| Compound | Symmetry | System | Functional | Minimum N-Rh distance [Å] | Shortest distance from N to any Rh site of the undistorted host lattice [Å] | N hop length [Å] |
|---|---|---|---|---|---|---|
| Rh | Fm-3m | N migration by the interstitial mechanism, at the highest saddle for diffusion in three dimensions, N next to 3 Rh | DFT-r2SCAN | 1.83 | 1.57 | 1.64 |